C40 TaSi2 (space group P6422), +3% uniaxial strain along [1-100]
functional: r²SCAN
avg. transverse strain εT: -0.452 %

GaAl4Sb5 (gallium aluminum antimonide) (space group No. 8), +2.4% biaxial strain in the (100) plane
functional: GGA-PBE
directionally averaged hole effective mass (harmonic mean): 0.098 m0
ΔE vs. the undeformed cell: 10.45 meV atom⁻¹
mean in-plane normal stress in the tension-positive convention: 2.247 GPa

Cr2Au3TlPb10 intermetallic (space group No. 5)
functional: GGA-PBE
maximum local spin moment: 3.610 μB

NaAuBr3 (space group C2/m), +1.12% shear strain between [001] and [010]
functional: GGA-PBE
calculated minimum vertical band gap: 0.359 eV

Hf2ZrVSe8 (hafnium zirconium vanadium selenide) (space group No. 164), +1% biaxial strain in the (0001) plane
functional: PBE+D3(BJ)
net magnetization: 0.09 μ_B/atom

O7ScSi2Y (space group No. 5)
functional: GGA-PBE
wavenumber of the lowest-lying optical phonon at the Brillouin zone centre (negative if imaginary): 121.5 1/cm

MgZnTe2 (magnesium zinc telluride) (space group No. 115)
functional: PET-OMat-S (machine-learned potential)
ΔEf: -0.66 eV/atom

HfSSe3V (space group No. 156), spins ferromagnetic
functional: PBE+D3(BJ)
average DOS within approximately ±0.4 eV of the Fermi level: 0.418 states/eV per atom
spin polarisation of the electronic states near the Fermi level: 56.55 %
maximum local spin moment: 1.166 μB

NaAsS2 (space group R-3m), at 4.5 GPa
functional: GGA-PBEsol
polycrystalline shear modulus in the Voigt-Reuss-Hill approximation: 41.99 GPa
Young's modulus (Voigt–Reuss–Hill average): 105.8 GPa
elastic tensor component C11: 144.7 GPa
elastic tensor component C12: 38.93 GPa
elastic tensor component C13: 48.19 GPa

TiSi2-type Ge2Ti, +3.6% shear strain between [010] and [001]
functional: PET-MAD-S 1.6 (machine-learned potential)
ΔE vs. the undeformed cell: 4.633 meV atom⁻¹
shear stress: 2.642 GPa

antiperovskite ClLi3O, +1.5% biaxial strain in the (111) plane
functional: HSE
calculated minimum vertical band gap: 6.401 eV

Mg4GeHfO8 (space group P3m1)
functional: SevenNet-0 (machine-learned potential)
wavenumber of the lowest-lying optical phonon at the Brillouin zone centre (negative if imaginary): 24.84 1/cm